Q: What does vdW-DF-cx give for La2CuAgGe2 (P-6m2) (remark: doubtful: it includes the strain energy of another functional's geometry)?
A: The energy of formation is -0.6 eV per atom.

Q: What does HSE06 hybrid DFT give for BaCaCu (I4mm) (remark: doubtful: it includes the strain energy of another functional's geometry)?
A: The energy of formation is 0.0 eV per atom.

Task: estimate the r2SCAN+D3(BJ) result for ZnGa2SnO6 (P-3m1).
Answer: energy of formation -1.8 eV per atom

Task: estimate the HSE06 hybrid DFT result for WV2B6 (P6/mmm) (remark: doubtful: it includes the strain energy of another functional's geometry).
Answer: energy of formation -0.6 eV per atom